formula	space group	system	functional	remark	result
Ruddlesden-Popper phase Sr₃Ti₂O₇	-	cell and ions fully relaxed at 0 GPa, I4/mmm, Ruddlesden-Popper prototype axes ordered a ≤ b	r2SCAN+rVV10	this method missed its lab check	Δε_soft/ε_ion along a 0.26; soft-mode fraction of the ionic dielectric tensor component ε_ion,bb 0.26
In-Ga-O in the amorphous phase (In:Ga at. ratio 3:1)	-	O atom (bonded to 4 In; 2.81 Å from the defect) at interstitial H (charge -1; as H on metal; nearest metals In at 1.8 Å, In at 2.1 Å, In at 2.8 Å, In at 2.9 Å and In at 3.5 Å)	HSE06 on r2SCAN geometries	such values missed their lab check; a learned potential made the glass; usually not the lowest form at this charge; the sign means little, as η is near 1	nuclear quadrupole coupling constant C_Q of ¹⁷O -2.52 MHz
the aqueous cleavage of the Si-O bond of Si(OSiH3)(OH)2-OSiH3 (a cluster model of SiO2) by H3PO4	-	no further explicit waters, etchant at 1 mol/L, associative path	r2SCAN-D4/SMD//B3LYP-D4	this method missed its lab check	Gibbs free energy of the reactant complex relative to the separated reactants at 25 °C 12.0 kJ mol⁻¹; ΔG_TS1 referenced to the separate reactants (Si–O bond making and H transfer, T = 25 °C) 72.6 kJ mol⁻¹; G(adduct intermediate) − G(separated reactants) at 25 °C 63.8 kJ mol⁻¹; free energy of the product complex with respect to the isolated reactants at 25 °C 22.3 kJ mol⁻¹
zero-bias MIM junction of FE HfO₂(111) (Pca2_1) with Ru(0001) on both sides	-	6 cation planes thick, hcp Ru strained to fit the film, abrupt single-domain model, polarization counted from cubic fluorite, with 1/2 F added for each outermost cation at its top interface, polarized toward the top interface, planes counted from the interface that the polarization points away from	r2SCAN+rVV10	not checked against measurements	layer-resolved density of states at EF for cation layer 1 0.10 per eV per cation; layer-resolved density of states at EF for cation layer 2 0.0050 per eV per cation; layer-resolved density of states at EF for cation layer 3 0.00024 per eV per cation; layer-resolved density of states at EF for cation layer 4 0.00011 per eV per cation; layer-resolved density of states at EF for cation layer 5 0.0022 per eV per cation; layer-resolved density of states at EF for cation layer 6 0.056 per eV per cation
reaction 1/2 [RhCl(CO)2]2(g) + 4/3 SiH3CH3(g) → RhSi(s) + 1/3 SiHCl3(g) + 2 CO(g) + 11/6 H2(g) + 4/3 CH3(g)	-	-	rev-vdW-DF2	this method missed its lab check, putting depositions too far uphill	reaction Gibbs energy at 200 °C with all gaseous species at partial pressures of 1 bar -0.56 eV
dissociation of adsorbed cyclo[C(CH₂O)CHCHCHCH] into cyclo[C(CHO)CHCHCHCH]* and H* on Ir(100)	-	-	rev-vdW-DF2	-	stretched C-H bond length in the TS geometry (bond breaking) 1.57 Å; abs(ν_imag) at the TS, rigid slab 706 1/cm; q_Bader(ads) at the TS -0.49 e; ΔZPE‡ (forward) -0.19 eV
Si(100)-(2×1), with one H on each dimer atom	-	band of the bend of CH bonded to two C and Ru (mixed with the C-C stretch of CH bonded to two C and Ru; the highest in wavenumber of 6 such; 2 modes per cell) at the reacting site after the step Si-H* + RuCp2 → Si-Ru(C5H5)* + CpH, 1.2 nm² cell	PBEsol	the product may have lower forms	intensity-weighted harmonic frequency ΣI_iω_i/ΣI_i 1388 1/cm
gaseous BBr2OOH	-	-	ωB97X-D3(BJ)	-	net dipole moment 2.02 D
GaAlAs2 (P-4m2) with C on 3.12% of the As sites (6.8×10²⁰ cm⁻³)	-	ordered alloy, periodic array of neutral dopants, at the undoped r2SCAN lattice, no spin-orbit coupling	TASK on r2SCAN geometries	the same calculation in HSE06 missed its lab check	computed doping-induced band gap change between the host-like band edges -0.040 eV
gas-phase dissociative electron attachment e⁻ + TaCl4(hfac) → TaCl3(hfac) + Cl⁻	-	hfac: hexafluoroacetylacetonato	B2GP-PLYP-D3(BJ)//ωB97X-D3(BJ)	not checked against measurements	thermochemical threshold at 0 K -0.11 eV
the aqueous cleavage of the Si-Si bond of SiHF-Si on an edge of a ten-atom cage cut from silicon and capped with H, as on a (100) face (a cluster model of silicon) by OH⁻ with N(CH3)4⁺	-	3 further explicit waters, etchant at 1 mol/L, its parts already together, associative path	ωB97M-V/SMD//B3LYP-D4	this method missed its lab check; rough, as its top isn't a saddle	gas-phase ΔEel part of the activation Gibbs energy at 25 °C -56.2 kJ mol⁻¹; implicit solvation term in ΔG‡ (25 °C) 23.2 kJ mol⁻¹; zero-point vibrational energy (ZPVE) contribution to the Gibbs energy of activation at 25 °C 2.9 kJ mol⁻¹; thermal enthalpy term in the activation free energy at 25 °C 2.8 kJ mol⁻¹; activation entropy term −TΔS‡ at 25 °C 51.2 kJ mol⁻¹
Hf₀.₅Zr₀.₅O₂:(Si,Ce) in the polar Pca2₁ phase, on 3.12% and 3.12% of cation sites respectively	-	fully relaxed, one Hf₁₅Zr₁₅SiCeO₆₄ SQS, uniform switching through the tetragonal P4_2/nmc structure	PBEsol	not checked against measurements; the tetragonal structure is distorted	energy barrier to polarisation reversal, ΔEb 34.0 meV per formula unit; energy of the switched state referenced to the as-built state, dopants staying on the same sites -4.7 meV per formula unit; c-axis spontaneous polarization, half the polarization change on switching 49.1 μC/cm2
an O vacancy with added H near the interface of amorphous HfO2 on amorphous Al2O3	-	5.0 Å into the amorphous Al2O3 from interface 1	r2SCAN	one site in one model; not checked against measurements	binding energy with respect to atomic H (positive = exothermic binding), q = 0 → 0 2.15 eV; binding energy Eb referenced to an isolated H atom, positive for a bound state, for the Fermi level at the conduction band minimum of amorphous HfO₂ 2.79 eV
Rh atom inserted into amorphous TiSi₂O₆	-	charge state q = +1, arithmetic mean over cells	r2SCAN	not checked against measurements; a learned potential made the glass	barrier for 10 Å migration out of its deepest site 1.27 eV
monoclinic β-Ga₂O₃ (C2/m) with 8.33% of the Ga atoms replaced by Ta (3.2×10²¹ cm⁻³)	-	charge-neutral periodic doping, site bonded to 6 oxygen atoms, cell fixed to the undoped r2SCAN lattice, dopant site symmetry m, no spin-orbit interaction	HSE06 on r2SCAN geometries	not checked against measurements; dopant states pin the Fermi level, so the carrier count is an estimate	average minority-spin Ta d-level energy in the conduction band above the valence-band edge 7.08 eV; E − EV at the bottom of the minority-spin Ta d conduction-band level 6.56 eV; E_top of the minority-spin Ta d conduction-band level − E_VBM 7.46 eV; degree of filling of the minority-spin tantalum d impurity level lying in the conduction band 0.0 %; share on Ta of the minority-spin Ta d level in the conduction band 64 %
cubic Al3 Sc1	Pm3̄m	randomly distributed Zn_Al substitutional defects, c = 5.8/100 per lattice site, or 8% relative to Al sites only, static ions, directional average	r2SCAN + Kubo-Greenwood on PBEsol geometries	-	ρ0 6.3 μΩ-cm; ρ_res/c (c = defect concentration) 1.1 μΩ cm per % of sites
amorphous multicomponent oxide with In, Ga and Zn cations in a mole ratio of 1:4:1	-	Ga atom (bonded to 5 O; to 6 O without the defect; 2.30 Å from the defect) at an O vacancy (charge 0; the missing O was bonded to 1 In, 2 Ga and 1 Zn; nearest metals Ga at 1.5 Å, Zn at 1.7 Å, Ga at 2.3 Å, In at 2.3 Å and Ga at 3.5 Å)	HSE06 on r2SCAN geometries	such values missed their lab check; a learned potential made the glass	NQCC C_Q for Ga-71 19.3 MHz
amorphous multicomponent oxide with In, Ga and Zn cations in a mole ratio of 2:2:1	-	O atom (bonded to 1 In and 2 Ga; 2.81 Å from the defect) at interstitial H (charge -1; as a hydroxyl; nearest metals In at 2.6 Å, Ga at 2.7 Å, In at 2.8 Å, Ga at 2.8 Å and In at 2.8 Å)	r2SCAN	not checked against measurements; a learned potential made the glass; metals trap two of the electrons, and in HSE06 such forms are almost never as stable as charge +1; includes a lasting rearrangement of the glass; without the cell's charged background, about 0.2 eV higher per unit of positive charge; with the core hole its sign may differ	O 1s binding energy shift in the initial-state approximation, relative to the O mean in the pristine film 0.36 eV; initial-state chemical shift of the O 1s XPS binding energy from the same atom's defect-free value -0.34 eV
an adlayer of MoCp on Si-terminated Mo5Si3(110)	-	1.68 nm² cell	RPBE//rev-vdW-DF2	not checked against measurements; at best metastable in rev-vdW-DF2; a forced packing, past saturation	average formation energy per adsorbed species at 5.4 per square nanometre, referred to solid molybdenum and the gases CH₄ and H₂ 7.51 eV
wurtzite GaN	-	Mn_{Ga}-P_{N} complex, charge +1, spin 3/2, about Cs symmetry, nucleus: N with 1 Mn at 1.89 Å and 3 Ga at 1.98 to 1.99 Å, 1.89 Å from the atom with the most spin	r2SCAN on HSE06 geometries	in a test radical the isotropic part was over 25% off the all-electron value	a_iso(¹⁴N) -2.18 MHz; ¹⁴N anisotropic hyperfine constant b (A∥ = a + 2b) -1.97 MHz
Mg on Ru's site in amorphous Ru72B28	-	mean over sites	PBEsol on r2SCAN geometries	not checked against measurements; a learned potential made the glass; some hops differ from the host atom's; only 1 site gave a value; sites were chosen for an easy hop of the host's atom	binding energy of the solute–V_Ru pair at neighbouring sites (positive = bound) 0.22 eV
monoclinic HfO₂	-	Ba_{Hf}-Ba_{Hf} complex, charge -1, spin 1/2, about C1 symmetry, nucleus: Hf with 7 O at 2.07 to 2.32 Å, 3.79 Å from the atom with the most spin	PBEsol on HSE06 geometries	this charge is never the stable one	net spin within the atom's Voronoi cell 0.014 electrons
lutetium-doped GaN, hexagonal BN-like polymorph with planarity enforced, 33.3% cation-site doping	-	film constrained in plane to the (0001) net of the wurtzite phase, equibiaxial strain +3%, alloy modeled by one Ga₃₂Lu₁₆N₄₈ SQS	PBEsol	the same calculation in HSE06 missed its lab check	computed band gap Eg (counting any defect levels) 1.17 eV
amorphous multicomponent oxide with In, Ga and Zn cations in a mole ratio of 3:1:1	-	Ga atom (bonded to 5 O; 3.36 Å from the defect) at an O vacancy holding one H (charge +1; as H on metal; the missing O was bonded to 3 In; nearest metals In at 2.0 Å, In at 2.1 Å, In at 2.3 Å, Zn at 2.8 Å and Ga at 3.3 Å)	r2SCAN	such values missed their lab check; a learned potential made the glass; includes a lasting rearrangement of the glass	NQCC C_Q for Ga-71 10.5 MHz; quadrupole asymmetry parameter η 0.67
substrate-free Hf₀.₅Zr₀.₅O₂ film with a thickness of 6 cation layers, cut parallel to the (111) plane of the polar Pca21 crystal	-	polar axis c, Hf and Zr in alternate planes, with 1 × (OH⁻ added on the positive face and H⁺ added on the negative face), doped with 1 Sr for Hf and 1 O vacancy per 45 Å² cell, dopants in the middle layers	r2SCAN+rVV10	not checked against measurements; the doped film is only metastable	layer-resolved mean bond-vector change on doping, cation layer 1 from the positive polar surface 0.02 Å; layer-resolved mean bond-vector change on doping, cation layer 2 from the positive polar surface 0.03 Å; layer-resolved mean bond-vector change on doping, cation layer 3 from the positive polar surface 0.13 Å; layer-resolved mean bond-vector change on doping, cation layer 4 from the positive polar surface 0.64 Å; layer-resolved mean bond-vector change on doping, cation layer 5 from the positive polar surface 0.52 Å; layer-resolved mean bond-vector change on doping, cation layer 6 from the positive polar surface 0.41 Å
cubic Cd1 S1	F4̄3m	(111)[112̄] shear loading, all other σij = 0	RPBE	-	true stress in shear at 21% strain 1.81 GPa; true stress in shear at 24.5% strain 1.99 GPa; true stress in shear at 28% strain 2.14 GPa; true stress in shear at 31.5% strain 2.30 GPa; true stress in shear at 35% strain 2.45 GPa; true stress in shear at 38.5% strain 2.59 GPa
amorphous InGaZnO4 with 6.9 OH per nm²	-	band of the antisymmetric C-H stretch of CH3 bonded to C (mixed with the antisymmetric C-H stretch of CH2 bonded to C and Zn; 3 modes per cell) at the reacting site after the step O-H* + ZnEt2 → O-ZnEt* + C2H6, 1.2 nm² cell	r2SCAN+rVV10	such values missed their lab check in r2SCAN+rVV10; one small patch, and a learned potential made the glass; noisy force constants; the product may have lower forms	intensity-weighted harmonic frequency ΣI_iω_i/ΣI_i 3063 1/cm; anharmonic frequency (Morse estimate) 2930 1/cm; harmonic frequency of the deuterated isotopologue (D replacing H) 2267 1/cm
gaseous ScCp2(SH)	-	name: bis(cyclopentadienyl)(sulfanyl)scandium	ωB97X-D3(BJ)	-	shortest centre–ligand Sc–C bond distance 2.430 Å; longest center-to-ligand Sc–C distance 2.452 Å; Sc–S distance 2.430 Å; Cp(centroid)–Sc–Cp(centroid) angle 137 degrees; minimum Cp–Sc–S angle 108 degrees; widest Cp-Sc-S bond angle 114 degrees
amorphous multicomponent oxide with In, Ga and Zn cations in a mole ratio of 5:1:6	-	O atom (bonded to 1 In, 1 Ga and 1 Zn; 3.99 Å from the defect) at interstitial H (charge -1; as H on metal; nearest metals Zn at 1.6 Å, Zn at 1.9 Å, In at 2.0 Å, Zn at 2.2 Å and In at 3.4 Å)	r2SCAN	such values missed their lab check; a learned potential made the glass; usually not the lowest form at this charge	nuclear quadrupole coupling constant C_Q of ¹⁷O 4.37 MHz; quadrupole asymmetry parameter η 0.61
Zn(C₂H₅)₂(ads) → Zn(C₂H₅)(ads) + C₂H₅(ads) on Pt(111)	-	-	rev-vdW-DF2	this method puts whole depositions too far uphill	reaction energy for separately adsorbed reactants and products -1.33 eV
reaction Ni(CH3CH(CH2)CH3)(tmeda)Cl* → Ni(CH3C(CH2)CH3)(tmeda)Cl* + H* on Al-terminated Ni2Al3(10-11)	-	tmeda: tetramethylethylenediamine	harmonic transition-state theory on optB88-vdW//rev-vdW-DF2	the same calculation in rev-vdW-DF2 missed its lab check on barriers; a pose with a barely broken bond is lower; further bonds break past the saddle	300 °C reverse rate constant per site at unit coverages, log10(k/s⁻¹) 4.8
SiH₂Cl₂ adsorbed on the clean NiO(100) surface	-	molecular adsorption, coverage 0.73 nm⁻²	rev-vdW-DF2//r2SCAN+rVV10	not checked against measurements; no Hubbard U	Ead (negative values indicate attraction to the surface) -1.51 eV